{"compound": "triclinic Ni3Na2O5", "space_group": "P-1", "method": "HSE06 fit to orders, Monte Carlo", "remark": "classical, and 168 K with the quantum factor", "Néel temperature by the fit to orders in HSE06 [K]": 77}
{"compound": "triclinic Na6Zn(SO4)4·2H2O", "space_group": "P-1", "method": "r2SCAN+rVV10", "density [g/cm³]": 2.86, "energy above competing phases [meV/atom]": -3, "cohesive energy [eV/atom]": 4.25}
{"compound": "NaCl-type PaN", "system": "along: 1 0 0", "method": "GGA-PBEsol", "ideal tensile strength [GPa]": 30.2, "tensile strain at the peak stress [%]": 14}
{"compound": "CuBe4Al", "space_group": "F-43m", "method": "r2SCAN meta-GGA", "formation energy [eV per atom]": -0.1}
{"compound": "tetragonal La2BaH7", "space_group": "I4/mmm", "method": "the RPA on the volume (on r2SCAN's orbitals)", "volume by the RPA [Å³ per atom]": 14.63}
{"compound": "hexagonal RhLa2Si3", "space_group": "P6/mmm", "system": "(10-11)-oriented surface", "method": "r2SCAN meta-GGA", "work function [eV]": 3.0}
{"compound": "Ag2HgSiTe4", "space_group": "I-4", "method": "r2SCAN meta-GGA", "volume [Å³ per atom]": 32}
{"compound": "NaBiSe2", "space_group": "R-3m", "method": "HSE06 hybrid DFT", "calculated least direct gap [eV]": 1.83}
{"compound": "CaB2C2", "space_group": "I4/mcm", "method": "HSE06 hybrid DFT", "calculated least direct gap [eV]": 1.68}
{"compound": "rhombohedral RuCo3Ca6O12", "space_group": "R32", "method": "r2SCAN+U", "bulk modulus [GPa]": 142}
{"compound": "tetragonal PtSr2H6", "space_group": "I4/mmm", "method": "r2SCAN meta-GGA", "remark": "the crystal is unstable", "energy to give off H2 [eV per molecule]": 0.38}
{"compound": "orthorhombic VMg2O3", "space_group": "Immm", "method": "r2SCAN+U+rVV10", "net magnetic moment [μB per atom]": 0.0}
{"compound": "tetragonal ordered ZnTe0.2Se0.8", "space_group": "I-4m2", "method": "DD-RSH-CAM with spin-orbit coupling", "calculated excess of the least direct gap over the band gap by DD-RSH-CAM [eV]": 0.00}
{"compound": "triclinic Zr2PbCaO6", "space_group": "P1", "method": "r2SCANh", "volume [Å³ per atom]": 14}
{"compound": "ε-TaN", "space_group": "P-62m", "system": "(11-20)-oriented surface", "method": "r2SCAN meta-GGA", "surface energy [J/m²]": 2.9}
{"compound": "tetragonal Pt8Ti", "space_group": "I4/mmm", "method": "the RPA on formation and cohesion (on r2SCAN's orbitals)", "remark": "from hcp Ti", "formation energy by the RPA [eV per atom]": -0.476}